First-principles data

r2SCAN meta-GGA run on Ca2ZnTe2S (Cmc21) finished: cutoff MFP giving half of the total lattice thermal conductivity at 300 K by the BTE with the r2SCAN meta-GGA = 36.6 nm, κL (avg., isotopically pure, 300 K, r2SCAN-BTE) = 2.84 W/m-K, relative weight of four-phonon processes in the scattering of heat-conducting phonons at 300 K (r2SCAN Boltzmann transport) = 8.8 %
r2SCAN meta-GGA run on Ba2SrB18 (P4/mmm) finished: cutoff MFP giving half of the total lattice thermal conductivity at 300 K by the BTE with the r2SCAN meta-GGA = 163.9 nm, relative weight of four-phonon processes in the scattering of heat-conducting phonons at 300 K (r2SCAN Boltzmann transport) = 6.0 %, r2SCAN isotope effect P = (κ_pure − κ_nat)/κ_nat on the lattice thermal conductivity at 300 K = 14.1 %
r2SCAN meta-GGA run on Gd3YO6 (R-3) finished: cutoff MFP giving half of the total lattice thermal conductivity at 300 K by the BTE with the r2SCAN meta-GGA = 111.3 nm, relative weight of four-phonon processes in the scattering of heat-conducting phonons at 300 K (r2SCAN Boltzmann transport) = 3.0 %
r2SCAN meta-GGA run on Ba2W3O10 (C2/m) finished: cutoff MFP giving half of the total lattice thermal conductivity at 300 K by the BTE with the r2SCAN meta-GGA = 25.3 nm, relative weight of four-phonon processes in the scattering of heat-conducting phonons at 300 K (r2SCAN Boltzmann transport) = 10.0 %
r2SCAN+rVV10 run on BiIn3Te2 (I4/mmm) finished: cutoff MFP giving half of the total lattice thermal conductivity at 300 K by the BTE with the r2SCAN meta-GGA = 9.0 nm, r2SCAN+rVV10 four-phonon scattering fraction for heat-carrying modes at 300 K = 19.5 %
r2SCAN+rVV10 run on Zn3TeS2 (Fdd2) finished: cutoff MFP giving half of the total lattice thermal conductivity at 300 K by the BTE with the r2SCAN meta-GGA = 196.2 nm, κL (avg., isotopically pure, 300 K, r2SCAN-BTE) = 11.51 W/m-K, relative weight of four-phonon processes in the scattering of heat-conducting phonons at 300 K (r2SCAN Boltzmann transport) = 16.6 %
r2SCAN meta-GGA run on Ba4In2O (I4_1/amd) finished: cutoff MFP giving half of the total lattice thermal conductivity at 300 K by the BTE with the r2SCAN meta-GGA = 5.2 nm, relative weight of four-phonon processes in the scattering of heat-conducting phonons at 300 K (r2SCAN Boltzmann transport) = 12.0 %
r2SCAN meta-GGA run on ScMo2O6 (P2_1/c) finished: cutoff MFP giving half of the total lattice thermal conductivity at 300 K by the BTE with the r2SCAN meta-GGA = 38.3 nm, relative weight of four-phonon processes in the scattering of heat-conducting phonons at 300 K (r2SCAN Boltzmann transport) = 3.6 %
r2SCAN meta-GGA run on Mg3NiO4 (Pm-3m) finished: cutoff MFP giving half of the total lattice thermal conductivity at 300 K by the BTE with the r2SCAN meta-GGA = 206.1 nm, four-phonon contribution to the total scattering rate of heat-carrying phonons at 300 K (r2SCAN) = 5.79 %
r2SCAN+rVV10 run on Ba2MnS3 (Pnma) finished: cutoff MFP giving half of the total lattice thermal conductivity at 300 K by the BTE with the r2SCAN meta-GGA = 41.6 nm, relative weight of four-phonon processes in the scattering of heat-conducting phonons at 300 K (r2SCAN Boltzmann transport) = 4.7 %
r2SCAN meta-GGA run on Cd2OTe (I-42d) finished: cutoff MFP giving half of the total lattice thermal conductivity at 300 K by the BTE with the r2SCAN meta-GGA = 45.4 nm, relative weight of four-phonon processes in the scattering of heat-conducting phonons at 300 K (r2SCAN Boltzmann transport) = 16.0 %
r2SCAN meta-GGA run on Li2EuGeSe4 (I-42m) finished: cutoff MFP giving half of the total lattice thermal conductivity at 300 K by the BTE with the r2SCAN meta-GGA = 15.0 nm, relative weight of four-phonon processes in the scattering of heat-conducting phonons at 300 K (r2SCAN Boltzmann transport) = 10.4 %
r2SCAN meta-GGA run on YbMg2Bi2 (P-3m1) finished: cutoff MFP giving half of the total lattice thermal conductivity at 300 K by the BTE with the r2SCAN meta-GGA = 21.2 nm, relative weight of four-phonon processes in the scattering of heat-conducting phonons at 300 K (r2SCAN Boltzmann transport) = 25.1 %
r2SCAN meta-GGA run on Sm3MnGaS7 (P6_3) finished: cutoff MFP giving half of the total lattice thermal conductivity at 300 K by the BTE with the r2SCAN meta-GGA = 48.1 nm, relative weight of four-phonon processes in the scattering of heat-conducting phonons at 300 K (r2SCAN Boltzmann transport) = 4.0 %
r2SCAN meta-GGA run on orthorhombic HoFeO3 finished: cutoff MFP giving half of the total lattice thermal conductivity at 300 K by the BTE with the r2SCAN meta-GGA = 40.3 nm, relative weight of four-phonon processes in the scattering of heat-conducting phonons at 300 K (r2SCAN Boltzmann transport) = 11.1 %
r2SCAN meta-GGA run on AgGe3Te4 (Pm) finished: cutoff MFP giving half of the total lattice thermal conductivity at 300 K by the BTE with the r2SCAN meta-GGA = 2.4 nm, relative weight of four-phonon processes in the scattering of heat-conducting phonons at 300 K (r2SCAN Boltzmann transport) = 19.9 %